{"compound": "Si5Ge3Sn2", "space_group": "R3m", "system": "-1.2% uniaxial strain along [0001]", "method": "GGA-PBEsol", "density of states within about 0.2 eV of the Fermi level [states/eV per atom]": 0.056, "energy relative to the unstrained cell [meV/atom]": 1.584, "uniaxial stress, positive in tension [GPa]": -1.680}
{"compound": "Mn₂SeTe", "space_group": "P2/m", "method": "r²SCAN", "energy of formation [eV per atom]": -0.68}
{"compound": "NiCu", "space_group": "C2/m", "method": "revTPSS", "density of states within about 0.2 eV of the Fermi level [states/eV per atom]": 1.058, "mean Fermi velocity [10⁵ m/s]": 2.450, "spin polarisation near the Fermi level [%]": -50.35, "largest spin moment on one atom [μB]": 0.263}
{"compound": "Ti₂PbC", "space_group": "P6₃/mmc", "system": "+1.5% equibiaxial strain in (0001), other strain components zero", "method": "GGA-PBE", "density of states within about 0.2 eV of the Fermi level [states/eV per atom]": 0.564}
{"compound": "zinc-blende CdSe", "space_group": "F-43m", "method": "GGA-PBE", "density [g/cm³]": 5.328, "mean distance to the nearest neighbour [Å]": 2.686, "lattice constant a [Å]": 6.202, "mean distance from the Se site to its 4 nearest neighbours [Å]": 2.686, "observed": "density = 5.74 g/cm³ (zincblende, 300 K), a = 6.05 Å (sphalerite, 298 K)"}
{"compound": "CuAlMo2Se8", "space_group": "P2", "method": "r²SCAN", "computed band gap [eV]": 0.00}
{"compound": "In₂NAs", "space_group": "P-4m2", "method": "GGA-PBE", "density [g/cm³]": 5.984, "mean distance to the nearest neighbour [Å]": 2.361, "lattice constant a [Å]": 3.973, "lattice constant c [Å]": 5.602, "mean distance from the N site to its 4 nearest neighbours [Å]": 2.281}
{"compound": "NaSb", "space_group": "P6₃/mmc", "method": "r²SCAN", "remark": "doubtful", "mean Fermi velocity [10⁵ m/s]": 3.715}